Computed values

Ba4SSe3(11-20) surface [R-3m], 6.9 Å thick film
functional: GGA-PBEsol
specific surface energy: 0.73 J m-2

AgCd2AlO4(100) surface [I-42m], 5.1 Å thick film
functional: MACE-MPA-0 (machine-learned potential)
specific surface energy: 1.04 J m-2

PtPdAgB [R3m], (11-20) surface, 6.1 Å film
functional: GGA-PBEsol
specific surface energy: 1.53 J m-2

Ti2W2C3(010) surface [C2/m], 7.6 Å thick film
functional: SCAN+rVV10
remark: doubtful: it includes the strain energy of another functional's geometry
specific surface energy: 3.70 J m-2

TlTaF6(001) surface [Fm-3m], 9.4 Å thick film
functional: GGA-PBEsol
specific surface energy: 0.05 J m-2

YCuP(11-20) surface [P-6m2], 7.8 Å thick film
functional: GGA-PBEsol
specific surface energy: 1.69 J m-2

LaCN2F(100) surface [Cmcm], 5.8 Å thick film
functional: optPBE-vdW
remark: doubtful: it includes the strain energy of another functional's geometry
specific surface energy: 0.93 J m-2

K2HgCl4 [C2/m], (001) surface, 6.9 Å film
functional: MACE-MPA-0+D3(BJ) (machine-learned potential)
specific surface energy: 0.20 J m-2

KMgSbCl6 [P312], (11-20) surface, 13.4 Å film
functional: HSE
specific surface energy: 0.12 J m-2

Sc2SbTe(11-20) surface [R-3m], 4.1 Å thick film
functional: HISS
remark: doubtful: it includes the strain energy of another functional's geometry
specific surface energy: 0.80 J m-2

Y6In3O2(101) surface [I4/mmm], 4.6 Å thick film
functional: HSE
remark: doubtful: it includes the strain energy of another functional's geometry
specific surface energy: 0.95 J m-2

Zr2Pt2Ga [C2/c], (010) surface, 5.6 Å film
functional: r2SCAN+SOC
remark: doubtful: it includes the strain energy of another functional's geometry
specific surface energy: 1.76 J m-2